Compound	Theory	Remark	Result
Cmc21 WP2(010) on Fm-3m Cu(111), fit 3	r2SCAN+rVV10	-	work of separation per unit area 2.29 J m-2; shortest film–substrate distance 2.16 Å; ΔΦ (WP₂ relative to Cu) -0.0187 eV
NiAl (110) bonded to AlF₃ (11−20)	r2SCAN+rVV10	this method failed a lab check: a work of adhesion's change between two substrates	interface separation energy 0.430 J m-2; work of adhesion (lesser of the work of separation and twice the metal surface energy) 0.435 J m-2; θc 141 deg
Pnma PtSi(101) on Fm-3m Rh(100), fit 3	r2SCAN+rVV10	-	work of separation per unit area 4.20 J m-2; shortest film–substrate distance 2.31 Å; ΔΦ (PtSi relative to Rh) -0.0323 eV
tetragonal Ca₄Sb₂O (001)/cubic RbCl (100) interface	r2SCAN+rVV10	-	work of separation per unit area 0.619 J m-2; shortest film–substrate distance 2.91 Å; interface dipole 1.87 eV
cubic GaP (110)/half-Heusler ZrCoBi (110) interface	r2SCAN+rVV10	-	work of separation per unit area 1.63 J m-2; shortest film–substrate distance 2.24 Å; interface dipole 0.981 eV
cubic SrS (100)/cubic perovskite RbGeI₃ (100) interface	r2SCAN+rVV10	-	work of separation per unit area 0.361 J m-2; shortest film–substrate distance 2.53 Å; interface dipole -2.02 eV
cubic HfN (100)/monoclinic HfZrO₄ (001) [ferroelectric hafnia (100)] interface	r2SCAN+rVV10	this method failed a lab check: work of separation	work of separation per unit area 2.24 J m-2
D019 Ti₃Al (0001)/cubic NiAl (110) interface	r2SCAN+rVV10	-	work of separation per unit area 3.82 J m-2; shortest film–substrate distance 2.48 Å; ΔΦ (Ti₃Al relative to NiAl) -0.580 eV
Immm RbO(001) on C2/m Ga2O3(100)	r2SCAN+rVV10	-	work of separation per unit area 0.466 J m-2; shortest film–substrate distance 3.04 Å; interface dipole -2.93 eV
cubic NbO (100)/NiAs-type RhTe (10-10) interface	r2SCAN+rVV10	-	work of separation per unit area 2.66 J m-2; shortest film–substrate distance 2.65 Å; ΔΦ (NbO relative to RhTe) -1.71 eV
half-Heusler LiAlGe (110)/cubic InP (110) interface	r2SCAN+rVV10	-	work of separation per unit area 1.87 J m-2; shortest film–substrate distance 2.41 Å; interface dipole -0.456 eV
trigonal TiS₂ (0001)/monoclinic NiPS₃ (001) interface	r2SCAN+rVV10	-	work of separation per unit area 0.344 J m-2; shortest film–substrate distance 3.64 Å; interface dipole 0.285 eV
body-centered cubic Li (110)/orthorhombic YFeO₃ (100) interface	r2SCAN+rVV10	this method failed a lab check: work of separation	work of separation per unit area 2.00 J m-2
Im-3m K(110) on R-3c LaAlO3(11-20)	r2SCAN+rVV10	this method failed a lab check: work of separation	work of separation per unit area 0.527 J m-2
face-centered cubic Au (111)/tetragonal BaTe₃ (100) interface	r2SCAN+rVV10	this method failed a lab check: work of separation	work of separation per unit area 0.928 J m-2
B32 LiGa (110)/TiSi₂ (010) [Fddd] interface, coincidence cell 3	r2SCAN+rVV10	-	work of separation per unit area 1.69 J m-2; shortest film–substrate distance 2.38 Å; ΔΦ (LiGa relative to TiSi₂) -0.662 eV
tetragonal Sn (100)/tetragonal Mo₂N (001) interface, coincidence cell 3	r2SCAN+rVV10	-	work of separation per unit area 1.97 J m-2; shortest film–substrate distance 2.74 Å; ΔΦ (Sn relative to Mo₂N) 0.385 eV
tetragonal K₂MgH₄ (001)/hexagonal WSe₂ (0001) interface	r2SCAN+rVV10	-	work of separation per unit area 0.277 J m-2; shortest film–substrate distance 3.45 Å; interface dipole -0.541 eV
orthorhombic RuSb₂ (101)/cubic BaSnO₃ (100) interface	r2SCAN+rVV10	-	work of separation per unit area 1.29 J m-2; shortest film–substrate distance 2.07 Å; interface dipole 0.735 eV
β-BeO₂H₂ (011)/cubic PbSe (100) interface	r2SCAN+rVV10	-	work of separation per unit area 0.400 J m-2; shortest film–substrate distance 2.34 Å; interface dipole -1.12 eV
tetragonal KInTe₂ (211)/tetragonal SnO₂ (101) interface	r2SCAN+rVV10	-	work of separation per unit area 0.965 J m-2; shortest film–substrate distance 2.17 Å; interface dipole -1.28 eV
tetragonal AlGaAs₂ (112) [zincblende (110)]/cubic CdTe (110) interface	r2SCAN+rVV10	-	work of separation per unit area 0.435 J m-2; shortest film–substrate distance 2.54 Å; interface dipole 0.208 eV
body-centered cubic Li (111)/hexagonal YGa₂ (11-20) interface, coincidence cell 4	r2SCAN+rVV10	-	work of separation per unit area 1.82 J m-2; shortest film–substrate distance 2.55 Å; ΔΦ (Li relative to YGa₂) -1.40 eV
bct In (110)/hexagonal YSi₂ (10-11) interface, coincidence cell 4	r2SCAN+rVV10	-	work of separation per unit area 1.07 J m-2; shortest film–substrate distance 2.71 Å; ΔΦ (In relative to YSi₂) 0.00121 eV